[DFT (r2SCAN)] In₂MoNi₁₂V (I4/mmm): density of states within about 0.4 eV of the Fermi energy = 0.737 states/eV per atom
[rVV10] Pt₃SSe₂Te₃ (Cm), neutral Se monovacancy (site 2 of 2), 27-atom simulation cell: density of states within about 0.4 eV of the Fermi energy = 0.396 states/eV per atom
[r2SCAN+SOC] Y2Rh3Si (P63/mmc): density of states within about 0.4 eV of the Fermi energy = 0.491 states/eV per atom
[DFT (r2SCAN)] Cs2RbTiF6 (I4/m), Cl substituting for F (6-fold site), 1 in 18 (remark: doubtful: the run may have ended in a false, metastable or unconverged electronic or spin state): density of states within about 0.4 eV of the Fermi energy = 0.290 states/eV per atom, spin polarisation near the Fermi level = 99.99 %